Computed values

At the r²SCAN level, Hf impurity at the Σ7 (21$\bar{3}$0)[0001] symmetric tilt grain boundary in hexagonal close-packed Ru (substituting on the most open Ru site, one solute atom per 0.61 nm²) (remark: this method missed its lab check) shows a segregation energy relative to a substitutional site in bulk Ru (negative = favorable segregation) of -1.93 eV.